crystal	case	functional	remark	isotropic ¹⁷O hyperfine coupling [MHz]	principal ¹⁷O hyperfine value (smallest in size) [MHz]	principal ¹⁷O hyperfine value (middle in size) [MHz]	principal ¹⁷O hyperfine value (largest in size) [MHz]
amorphous ternary oxide containing gallium and zinc in a mole ratio of 5 to 1	O atom (neighbours Ga at 1.87 Å (which has 4 O), Ga at 1.88 Å (4 O), Zn at 2.01 Å (5 O); H at 2.16 Å; 2.16 Å from the defect) at interstitial H (charge 0; as H on metal; nearest metals Zn at 1.9 Å, Ga at 1.9 Å, Ga at 2.2 Å, Ga at 2.9 Å and Zn at 2.9 Å)	LAK on r2SCAN geometries	a learned potential made the glass; this form is never the stable one in HSE06	-29.3	-12.0	-12.2	-63.6
amorphous In-Ga-Zn oxide (In:Ga:Zn = 3:1:2)	O atom (neighbours Zn at 2.08 Å (which has 4 O), In at 2.17 Å (5 O), In at 2.25 Å (6 O), In at 2.27 Å (6 O); 2.4 Å from the defect) at interstitial H (charge 0; as H on metal; nearest metals In at 2.4 Å, Zn at 2.7 Å, Zn at 2.8 Å, Zn at 3.0 Å and In at 3.1 Å)	DFT (r2SCAN)	a learned potential made the glass; the structure isn't a minimum in HSE06; this form is never the stable one in HSE06	-24.9	-12.2	-12.3	-50.2
amorphous ternary oxide containing indium and gallium in a mole ratio of 1 to 1	O atom (neighbours In at 2.05 Å (which has 6 O), In at 2.05 Å (4 O), In at 2.14 Å (7 O), Ga at 2.25 Å (5 O); 3.05 Å from the defect) at an O vacancy (charge +1; the missing O was bonded to 3 In; nearest metals In at 2.0 Å, In at 2.0 Å, In at 2.4 Å, Ga at 3.2 Å and In at 3.5 Å)	HSE06 on r2SCAN geometries	not checked against measurements; a learned potential made the glass; this form is never the stable one in HSE06	-60.5	-50.4	-50.5	-80.5
amorphous ternary oxide containing indium and zinc in a mole ratio of 5 to 1	O atom (neighbours Zn at 1.88 Å (which has 4 O), Zn at 1.90 Å (4 O), In at 2.04 Å (3 O); 3.71 Å from the defect) at an O vacancy (charge +1; the missing O was bonded to 1 In and 2 Zn; nearest metals In at 1.7 Å, Zn at 2.1 Å, Zn at 2.7 Å, In at 3.6 Å and In at 3.6 Å)	DFT (r2SCAN)	not checked against measurements; a learned potential made the glass; this form is never the stable one in HSE06	-24.8	-13.4	-14.0	-47.0